Simulation summary

At the PBEsol level, ordered LaCl₁.₅Br₁.₅ (space group Pm, monoclinic) (+5.4% shear deformation between [010] and [001]) shows a directionally averaged hole effective mass (harmonic mean) of 0.824 m_0, an elastic strain energy of 6.464 meV per atom and a tangential stress of 1.372 GPa.
At the PBEsol level, TiSi₂O₆ (space group C222, orthorhombic) (in the SnSi₂O₆ lattice) (remark: doubtful) shows a directionally averaged hole effective mass (harmonic mean) of 2.242 m_0.
In the lab, unstrained SiC (4H, P63mc) shows a hole mass of 1 m_e (300 K). According to GLLB-SC, 10H-carborundum (space group P3m1, trigonal) (uniaxial strain ε = -1% along [1-100]) has a directionally averaged hole effective mass (harmonic mean) of 0.707 m_0.
According to PBEsol, Sr2HfZrO6 (space group P4/mmm) (remark: doubtful) has a directionally averaged hole effective mass (harmonic mean) of 1.218 m_0.
At the LDA level, PbZn₄S₅ (space group I-4m2, tetragonal) shows a directionally averaged hole effective mass (harmonic mean) of 0.354 m_0.
At the TPSS level, Pb₂ScTaS₆ (space group C2/m, monoclinic) (uniaxial strain ε = +1% along [100]) shows a directionally averaged hole effective mass (harmonic mean) of 0.483 m_0.
At the PBEsol level, Sc₂InGaSe₆ (space group R3, rhombohedral) shows a directionally averaged hole effective mass (harmonic mean) of 0.763 m_0, an arithmetic mean of the Voigt and Reuss shear moduli of 22.27 GPa, a VRH-averaged elastic modulus E of 60.34 GPa, an elastic stiffness coefficient c11 of 102.8 GPa and an elastic stiffness coefficient c12 of 59.24 GPa.
At the PBEsol level, Pb₂HfSnO₆ (space group P4/mmm, tetragonal) (5 GPa) shows a directionally averaged hole effective mass (harmonic mean) of 0.476 m_0.
At the PBEsol level, Sr₂SnZrO₆ (space group Pmm2, orthorhombic) (12 GPa) (remark: doubtful) shows a directionally averaged hole effective mass (harmonic mean) of 1.242 m_0.
According to r²SCAN, lead indium tantalate (space group I4/m, tetragonal) has a directionally averaged hole effective mass (harmonic mean) of 0.998 m_0.
According to PW91, a 2D sheet of germanium monophosphide (biaxial in-plane strain ε = +1.2%) (remark: doubtful) has a directionally averaged hole effective mass (harmonic mean) of 1.421 m_0.
According to SCAN, KInF4 (space group I-4m2) (remark: doubtful) has a directionally averaged hole effective mass (harmonic mean) of 4.441 m_0.
According to LDA, YAlO3 (space group Imma) (+2% biaxial strain in the (001) plane) (remark: doubtful) has a directionally averaged hole effective mass (harmonic mean) of 1.094 m_0.
At the r²SCAN level, ordered Sn₀.₂₅Si₀.₇₅O₂ (space group Immm, orthorhombic) shows a directionally averaged hole effective mass (harmonic mean) of 1.351 m_0.
At the PBEsol level, AgCu₇O₄ (space group C2/m, monoclinic) (under biaxial strain of +4.5% in the (001) plane) shows a directionally averaged hole effective mass (harmonic mean) of 1.002 m_0, an elastic strain energy of 6.818 meV per atom and a direction-averaged in-plane stress σ_ip (positive for tension) of 1.912 GPa.
According to PBEsol, MgZnO2 (space group P-3m1) has a directionally averaged hole effective mass (harmonic mean) of 1.250 m_0.
At the PBE level, ordered Ge₀.₅Si₀.₅S₂ (space group I-4, tetragonal) (uniaxial strain ε = +2.4% along [110]) (remark: doubtful) shows a directionally averaged hole effective mass (harmonic mean) of 1.351 m_0.
At the PBE level, B₂Te₅ (space group I4/m, tetragonal) (remark: doubtful) shows a directionally averaged hole effective mass (harmonic mean) of 0.611 m_0.
At the WC level, CaHfO₂F₂ (space group R3m, rhombohedral) (remark: doubtful) shows a directionally averaged hole effective mass (harmonic mean) of 6.551 m_0.
At the GFN1-xTB (tight binding) level, W₂Mo₂S₇Te (space group P3m1, trigonal) shows a directionally averaged hole effective mass (harmonic mean) of 0.732 m_0, an arithmetic mean of the Voigt and Reuss shear moduli of 36.70 GPa, a VRH-averaged elastic modulus E of 92.55 GPa, an elastic stiffness coefficient c11 of 189.9 GPa and an elastic stiffness coefficient c12 of 29.86 GPa.
At the r²SCAN level, Na₂La₂Ti₃O₁₀ (space group I4/mmm, tetragonal) (4 GPa) (remark: doubtful) shows a directionally averaged hole effective mass (harmonic mean) of 1.495 m_0.
According to GLLB-SC, caesium peroxide (space group Immm, orthorhombic) (+3% [001] uniaxial strain, lateral dimensions fixed) has a directionally averaged hole effective mass (harmonic mean) of 2.223 m_0.
According to PBE, NaLiTaNbO6 (space group R3) (+1.5% biaxial strain in the (0001) plane, other dimensions held) (remark: doubtful) has a directionally averaged hole effective mass (harmonic mean) of 2.771 m_0.
At the r²SCAN level, Pb2HfTiO6 (space group Amm2) shows a directionally averaged hole effective mass (harmonic mean) of 0.542 m_0.
At the PW91 level, TiSiC₂ (space group R3m, rhombohedral) shows a directionally averaged hole effective mass (harmonic mean) of 1.408 m_0.
At the PBEsol level, KBe2BO3F2 (space group R32) (-0.8% uniaxial strain along [11-20]) (remark: doubtful) shows a directionally averaged hole effective mass (harmonic mean) of 2.610 m_0.
At the WC level, Bi₂InGaO₆ (space group P-6m2, hexagonal) (3 GPa) shows a directionally averaged hole effective mass (harmonic mean) of 1.329 m_0.
At the r²SCAN level, CaHf₂O₅ (space group Cmcm, orthorhombic) (under biaxial strain of -1.5% in the (001) plane) shows a directionally averaged hole effective mass (harmonic mean) of 1.875 m_0, an elastic strain energy of 6.762 meV per atom and a direction-averaged in-plane stress σ_ip (positive for tension) of -4.838 GPa.
According to rev-vdW-DF2, SiSbAsO₇ (space group P6₃, hexagonal) has a directionally averaged hole effective mass (harmonic mean) of 2.864 m_0.
At the PBEsol level, MgO (space group Fm-3m) (+2.4% biaxial strain in the (001) plane) shows a directionally averaged hole effective mass (harmonic mean) of 0.814 m_0, an elastic strain energy of 9.796 meV per atom and a direction-averaged in-plane stress σ_ip (positive for tension) of 6.903 GPa.
According to mBJ, AgHgAsS3 (space group Cc) (+1% biaxial strain in the (001) plane) has a directionally averaged hole effective mass (harmonic mean) of 1.398 m_0.
According to PBEsol, Cu₂GaAlSe₄ (space group I-4, tetragonal) (uniaxial strain ε = +1.5% along [100]) has a directionally averaged hole effective mass (harmonic mean) of 0.194 m_0, an elastic strain energy of 0.781 meV per atom and a uniaxial stress σ (positive in tension) of 0.809 GPa.